## monoclinic Sc4COS2 [P2/m, #10]
r2SCAN results
DOS at the Fermi level: 0.35 per eV per atom

## monoclinic CsV5Se8 [C2/m, #12]
r2SCAN results
DOS at the Fermi level: 0.22 per eV per atom